HSE12 run on lanthanum silver gold silicide (La2Ag3AuSi4) (C222), at 4.5 GPa finished: N(E) within ~0.2 eV of E_F = 0.178 states/eV per atom
HSE12 run on rubidium lithium bismuth antimonide (Rb4Li2BiSb) (Amm2), under uniaxial strain of +3% in the [001] direction, other dimensions fixed finished: computed minimum direct band gap = 1.341 eV, strain energy per atom = 2.456 meV per atom, stress along the uniaxial loading direction (positive for tension) = 0.626 GPa
r²SCAN-L run on Ru4PtAl5 (P4/mmm) finished: N(E) within ~0.2 eV of E_F = 0.628 states/eV per atom
r²SCAN+rVV10 run on hafnium tin selenide (HfSnSe4) (C2/m) (remark: without LO-TO splitting) finished: highest optical phonon frequency at Γ = 236 cm⁻¹
r²SCAN+rVV10 run on Ba-Ni-Cd compound Ba2NiCd (R3m) finished: N(E) within ~0.2 eV of E_F = 0.830 states/eV per atom, average v_F = 3.016 10⁵ m/s
PET-MAD-S 1.6 (machine-learned potential) run on Sc4As3Te (Cmmm) finished: Debye characteristic temperature from elastic data = 388.8 K
SevenNet-0 (machine-learned potential) run on CaHgIn2F10 (P-1) finished: formation energy per atom = -2.50 eV/atom
hybrid DFT (HSE06) run on titanium molybdenum nitride (TiMoN) (P4/nmm) finished: volume = 11.6 Å³/atom
PBEsol+DMFT run on Ru-In compound RuIn2 (Fddd), at 3 GPa finished: largest paramagnetic-state d-shell local moment at long times = 0.047 μ_B, instantaneous d-shell moment (maximum over sites) = 1.471 μ_B, quasiparticle mass renormalization = 1.175
DFT-LDA run on ordered W0.5Mo0.5Pt (I4/mmm), at the lattice parameters of WMoRh2 finished: N(E) within ~0.2 eV of E_F = 0.899 states/eV per atom, average v_F = 3.853 10⁵ m/s
DD-RSH-CAM run on lanthanum silver cadmium antimonide (LaAgCdSb2) (P3m1) finished: computed minimum direct band gap = 0.846 eV
DFT (PBEsol) run on BeInAlTeSe3 (P1) finished: volume = 25.2 Å³/atom